Calculated properties

Sc2TaRh9 (P4/mmm, tetragonal) by DFT-r2SCAN -> Rh–Rh nearest-neighbor distance 2.70 Å, Ta–Rh nearest-neighbor distance 2.70 Å, Sc–Rh nearest-neighbor distance 2.75 Å